Computed values

According to LDA, a film, in (110) orientation, of AlAs (thickness ~12 Å, P replacing the outermost As atoms) has an E_vac − E_VBM of 5.56 eV. According to LDA, the (010) surface of ScAl3N4 (Cm) (6.5 Å film) has an E_vac − E_VBM of 5.28 eV. Measurements on SiO2 (amorphous) find an ionisation energy of 9.4 eV. At the HSE06@PBE level, the (110) facet of stishovite (SiO2) (15.0 Å slab) shows an E_vac − E_VBM of 9.29 eV. At the PBE0@PBE level, a wurtzite SnC(11-20) slab (d_slab = 7.1 Å, hydrogen termination) shows an E_vac − E_VBM of 5.61 eV.